Computed values

| Compound | Space group | Case | Method | Remark | Result |
|---|---|---|---|---|---|
| Cs2TlPO4 | Imm2 | - | GW (G₀W₀@r2SCAN) | - | strong-absorption onset (α = 10 μm⁻¹) 5.616 eV; optical reflectance for 589 nm light 7.367 %; n at 589 nm 1.745; Im(ñ) at 589 nm 0.000; n at 193 nm 1.931; Im(ñ) at 193 nm 0.393 |
| PuTl3 | Pm-3m | +3% (111) biaxial strain | DFT (PBEsol) | - | atomic volume 27 Å^3/atom |
| Ti3VSiC2 | Cmcm | lattice fixed to that of HfTi3SiC2 | r2SCAN meta-GGA | - | nearest-neighbor distance averaged over all atoms 2.202 Å; avg. NN distance at the V site (2 neighbors) 2.147 Å |
| Tl2Se | P-3m1 | on the lattice of In2Se | WC | - | DOS near E_F (about ±0.2 eV) 0.196 states/eV per atom |
| SrSnSe2 | P4/mmm | - | MACE-MPA-0 (machine-learned potential) | - | bulk elastic modulus 44 GPa |
| TiCuPd | P6/mmm | - | r2SCAN meta-GGA | - | DOS near E_F (about ±0.4 eV) 0.957 states/eV per atom |
| Pd7Al | I4/mmm | -0.8% biaxial strain in the (001) plane | r2SCAN meta-GGA | doubtful | strain energy per atom 0.741 meV atom⁻¹ |
| Fe9Ge | C2/m | +2.4% strain along [001], no Poisson relaxation | r2SCAN meta-GGA | - | DOS near E_F (about ±0.2 eV) 0.416 states/eV per atom; spin polarization near the Fermi level -15.71 %; maximum spin magnetic moment on a single atom 2.615 Bohr magnetons |
| PdFeCo6 | Cmmm | - | HSE03 | - | atomic volume 13 Å^3/atom |
| LaPt4In | Cmmm | - | MS0 | - | DOS near E_F (about ±0.2 eV) 0.389 states/eV per atom |
| Bi5As4Te | Immm | - | r2SCAN meta-GGA | - | ΔE_f 0.0 eV atom⁻¹ |
| Ca2ScTaO6 | Fm-3m | - | WC | - | conduction-band effective mass 0.54 m_0 |